{"compound": "ordered K2Mg0.5Cd0.5Sn", "space_group": "P-6m2, No. 187", "system": "(11-20) face, 10.4 Å film", "method": "HSE06 hybrid DFT", "calculated band gap [eV]": 0.50}
{"compound": "MgYAl", "space_group": "P-62m, No. 189", "method": "HSE12s", "calculated band gap [eV]": 0.00}
{"compound": "ordered Hf0.5Zr0.5Sb0.5As0.5", "space_group": "P-3m1, No. 164", "method": "r2SCAN meta-GGA", "calculated band gap [eV]": 0.00}
{"compound": "YTaO4", "space_group": "Pmn21", "system": "(100) surface, 8.9 Å film", "method": "GGA-PBEsol", "calculated band gap [eV]": 2.98, "measured": "YTaO4 (phase not stated): optical gap 5.1 eV (undoped, absorption and luminescence spectra)"}